DFT results

| formula | space group | system | functional | remark | result |
|---|---|---|---|---|---|
| tetragonal HfSiO4 | I4_1/amd, #141 | P–H complex (P(Si)–H(i)), charge -1, spin 1/2, about C1 symmetry, nucleus: O with 1 P at 1.73 Å and 2 Hf at 2.09 to 2.12 Å, 1.73 Å from the atom with the most spin | r2SCAN on HSE06 geometries | this charge is never the stable one | site spin magnetisation (Voronoi-cell integration) 0.088 electrons |
| orthorhombic HfO2 | Pca2_1, #29 | Y–Y complex (Y(Hf)–Y(Hf)), charge -1, spin 1/2, about C1 symmetry, nucleus: Hf with 7 O at 2.05 to 2.21 Å, 2.15 Å from the atom with the most spin | DD-PBE0 on HSE06 geometries | this charge is never the stable one; the electron may be partly the host's own | site spin magnetisation (Voronoi-cell integration) -0.017 electrons |
| 4H-SiC | - | B–P complex (B(C)–P(C)), 4H polytype, charge +1, spin 1/2, on the quasi-cubic site of C and the quasi-cubic site of C, about C1 symmetry, nucleus: Si with 3 C at 1.88 to 1.89 Å and 1 B at 1.94 Å, 1.94 Å from the atom with the most spin, mean of 2 alike | PBEsol on HSE06 geometries | - | site spin magnetisation (Voronoi-cell integration) 0.007 electrons |
| wurtzite AlN | P63mc | Ga on Al's site next to Li on Al's site, charge 0, spin 1, about Cs symmetry, nucleus: Al with 4 N at 1.86 to 1.89 Å, 1.89 Å from the atom with the most spin, mean of 2 alike | HSE | - | site spin magnetisation (Voronoi-cell integration) -0.002 electrons; s contribution to the site's PAW-sphere spin magnetisation -0.003 electrons; N_p↑ − N_p↓ in the atom's PAW sphere -0.005 electrons; d-projected spin magnetization within the atom's PAW sphere 0.004 electrons |
| α-quartz SiO2 | - | Ga–S complex (Ga(Si)–S(O)), charge 0, spin 1/2, about C1 symmetry, nucleus: Si with 3 O at 1.59 to 1.60 Å and 1 S at 2.12 Å, 2.12 Å from the atom with the most spin | r2SCAN on HSE06 geometries | - | site spin magnetisation (Voronoi-cell integration) 0.002 electrons |
| diamond cubic Si | - | Au–Te complex (Au(Si)–Te(Si)), charge +1, spin 1, about C3v symmetry, nucleus: Au with 3 Si at 2.40 Å and 1 Te at 2.74 Å, part of the defect and with the most spin | r2SCAN on HSE06 geometries | the ground state is unsure | site spin magnetisation (Voronoi-cell integration) 0.332 electrons |
| cubic BN | - | Cr substitutional on B, charge -2, spin 5/2, about Td symmetry, nucleus: Cr with 4 N at 1.88 Å, part of the defect and with the most spin | PBEsol on HSE06 geometries | - | site spin magnetisation (Voronoi-cell integration) 3.286 electrons |
| rock-salt MgO | - | Tc substitutional on Mg, charge +2, spin 3/2, about Oh symmetry, nucleus: Tc with 6 O at 2.02 Å, part of the defect and with the most spin | HSE | - | site spin magnetisation (Voronoi-cell integration) 2.376 electrons; s contribution to the site's PAW-sphere spin magnetisation 0.010 electrons; N_p↑ − N_p↓ in the atom's PAW sphere 0.007 electrons; d-projected spin magnetization within the atom's PAW sphere 2.265 electrons; f component of the site's PAW-sphere spin magnetisation 0.002 electrons |
| monoclinic InGaZnO4 | P2/m, #10 | Li–Zn complex (Li(Zn)–Zn(Ga)), Ga and Zn ordered in rows, charge +1, spin 3/2, about C1 symmetry, nucleus: Ga with 5 O at 1.87 to 2.14 Å, 1.91 Å from the atom with the most spin | PBEsol on HSE06 geometries | - | site spin magnetisation (Voronoi-cell integration) -0.007 electrons |
| A-type La2O3 | - | Hf–H complex (Hf(La)–H(i)), charge -1, spin 1/2, about Cs symmetry, nucleus: La with 7 O at 2.32 to 2.79 Å, 3.86 Å from the atom with the most spin, mean of 2 alike | PBEsol on HSE06 geometries | a lower, rearranged state exists; the cell is far too small for this state | site spin magnetisation (Voronoi-cell integration) 0.008 electrons |
| monoclinic ZrO2 | - | Ir substitutional on Zr, charge +1, spin 1, about C1 symmetry, nucleus: Zr with 7 O at 2.02 to 2.37 Å, 3.43 Å from the atom with the most spin | PBEsol on HSE06 geometries | the ground state is unsure | site spin magnetisation (Voronoi-cell integration) 0.005 electrons |
| bixbyite Y2O3 | - | N–N complex (N(O)–N(O)), charge +3, spin 1/2, about C1 symmetry, nucleus: Y with 4 O at 2.15 to 2.19 Å and 2 N at 2.42 Å, 2.42 Å from the atom with the most spin | HSE | - | site spin magnetisation (Voronoi-cell integration) 0.044 electrons; s contribution to the site's PAW-sphere spin magnetisation -0.001 electrons; N_p↑ − N_p↓ in the atom's PAW sphere 0.020 electrons; d-projected spin magnetization within the atom's PAW sphere 0.036 electrons; f component of the site's PAW-sphere spin magnetisation 0.008 electrons |
| beta-Ga2O3 | - | Ti–vacancy complex (Ti(Ga)–V(Ga)), charge +1, spin 1/2, on the Ga site with 4 O at a mean 1.84 Å and the Ga site with 4 O at a mean 1.84 Å, about C2 symmetry, nucleus: Ti with 6 O at 1.86 to 2.05 Å, part of the defect, 3.67 Å from the atom with the most spin | HSE | the ground state is unsure; may be spin-contaminated | site spin magnetisation (Voronoi-cell integration) 0.029 electrons; s contribution to the site's PAW-sphere spin magnetisation 0.002 electrons; N_p↑ − N_p↓ in the atom's PAW sphere 0.003 electrons; d-projected spin magnetization within the atom's PAW sphere 0.027 electrons |
| rutile (TiO2) | - | Mo substitutional on Ti, charge -1, spin 3/2, about D2h symmetry, nucleus: Ti with 6 O at 1.90 to 2.01 Å, 2.95 Å from the atom with the most spin, mean of 2 alike | HSE | - | site spin magnetisation (Voronoi-cell integration) 0.051 electrons; s contribution to the site's PAW-sphere spin magnetisation 0.002 electrons; d-projected spin magnetization within the atom's PAW sphere 0.050 electrons |
| diamond-cubic Ge | Fd-3m | C on Ge's site next to interstitial H, at the measured lattice, charge 0, spin 1/2, about C3v symmetry, nucleus: Ge with 4 Ge at 2.43 to 2.45 Å, 3.78 Å from the atom with the most spin, mean of 3 alike | HSE | - | site spin magnetisation (Voronoi-cell integration) 0.034 electrons; s contribution to the site's PAW-sphere spin magnetisation 0.005 electrons; N_p↑ − N_p↓ in the atom's PAW sphere 0.013 electrons; d-projected spin magnetization within the atom's PAW sphere 0.002 electrons |
| rutile SnO2 | P4_2/mnm, #136 | Sb–vacancy complex (Sb(Sn)–V(Sn)), charge -2, spin 1/2, about C1 symmetry, nucleus: Sn with 6 O at 2.04 to 2.09 Å, 3.98 Å from the atom with the most spin | DD-PBE0 on HSE06 geometries | not fully relaxed | site spin magnetisation (Voronoi-cell integration) 0.000 electrons |
| zinc-blende GaAs | - | C–vacancy complex (C(As)–V(As)), charge +1, spin 1/2, about Cs symmetry, nucleus: C with 4 Ga at 1.98 to 2.08 Å, part of the defect, 6.28 Å from the atom with the most spin | r2SCAN on HSE06 geometries | this charge is never the stable one | site spin magnetisation (Voronoi-cell integration) 0.002 electrons |
| beta-Si3N4 | P63/m | B on Si's site next to Ti on Si's site, charge 0, spin 1/2, about Cs symmetry, nucleus: Si with 4 N at 1.70 to 1.78 Å, 1.78 Å from the atom with the most spin | r2SCAN on HSE06 geometries | - | site spin magnetisation (Voronoi-cell integration) 0.002 electrons |
| theta-Al2O3 | C2/m, #12 | Hf–vacancy complex (Hf(Al)–V(O)), charge 0, spin 1/2, on the Al site with 6 O at a mean 1.93 Å and the O site with 3 Al at a mean 1.79 Å, about Cs symmetry, nucleus: Hf with 5 O at 2.07 to 2.27 Å, part of the defect and with the most spin | r2SCAN on HSE06 geometries | - | site spin magnetisation (Voronoi-cell integration) 0.477 electrons |
| wurtzite GaN | - | Ca substitutional on Ga, charge +1, spin 1, about Cs symmetry, nucleus: Ca with 4 N at 2.19 to 2.26 Å, part of the defect, 2.26 Å from the atom with the most spin | HSE | - | site spin magnetisation (Voronoi-cell integration) 0.086 electrons; s contribution to the site's PAW-sphere spin magnetisation 0.011 electrons; N_p↑ − N_p↓ in the atom's PAW sphere 0.020 electrons; d-projected spin magnetization within the atom's PAW sphere 0.059 electrons |
| cubic diamond (C) | - | Mg–S complex (Mg(C)–S(C)), charge +1, spin 1/2, about C3v symmetry, nucleus: C with 4 C at 1.50 to 1.55 Å, 2.4 Å from the atom with the most spin, mean of 3 alike | r2SCAN on HSE06 geometries | - | site spin magnetisation (Voronoi-cell integration) 0.010 electrons |
| HfZrO4 | Pc, #7 | W–vacancy complex (W(Hf)–V(O)), polar orthorhombic phase, Hf and Zr in alternate (001) planes, charge 0, spin 1, on the O site with 2 Hf and 2 Zr at a mean 2.19 Å, about C1 symmetry, nucleus: Zr with 6 O at 2.04 to 2.36 Å, 3.3 Å from the atom with the most spin | r2SCAN on HSE06 geometries | - | site spin magnetisation (Voronoi-cell integration) -0.001 electrons |
| zinc-blende SiGe | - | S substitutional on Si, an ordered alloy, charge +1, spin 1/2, about Td symmetry, nucleus: Ge with 4 Si at 2.40 Å, 7.75 Å from the atom with the most spin, mean of 12 alike | DD-PBE0 on HSE06 geometries | - | site spin magnetisation (Voronoi-cell integration) 0.004 electrons |
| 3C-GaP | - | O–Te complex (O(P)–Te(P)), charge +1, spin 1/2, about C1 symmetry, nucleus: Te with 4 Ga at 2.63 to 2.67 Å, part of the defect, 4.43 Å from the atom with the most spin | r2SCAN on HSE06 geometries | this charge is never the stable one | site spin magnetisation (Voronoi-cell integration) 0.009 electrons |